Calculated properties

* hydroxylated monoclinic HfO2(-111), with 2.3 terminal OH and 2.3 bridging OH per nm², surface Hf atom (bonded to 7 O; 1.8 Å below the adsorbate-free surface's top heavy atom) beside reacted HBr (split into Br (on Hf) and H (on O)), coverage 0.76 per nm²: r2SCAN+rVV10 (remark: other products may be lower) Hf-O bond length (min) 2.05 angstrom, longest Hf–O bond length 2.29 angstrom